| Formula | Symmetry | Functional | Bulk elastic modulus [GPa] |
|---|---|---|---|
| ScPa3N4 | P4/nmm | r²SCAN | 224 |
| Mg₂ThTe₄ | Pnma | r2SCAN+rVV10 | 47 |
| KZr₂TaON₃ | R3m | GGA-PBEsol | 173 |
| Li₂MgSnSe₄ | P2₁2₁2₁ | r2SCAN+rVV10 | 27 |
| Er₂ScNi₂ | R-3 | r²SCAN | 74 |
| La₃YSi₄O₁₃ | P-1 | r²SCAN | 95 |
| LaNd₆BiO₁₂ | R-3 | r2SCAN+rVV10 | 130 |
| BeCo₂O₄ | Fd-3m | r²SCAN | 247 |
| W₄CuSi₇ | P4mm | r²SCAN | 228 |
| TaOI₂ | C2/m | r2SCAN+rVV10 | 44 |
| CuOsO₄ | P2/c | r²SCAN | 145 |
| V₆MoSe₁₄ | P6₃/m | r2SCAN+D4 | 40 |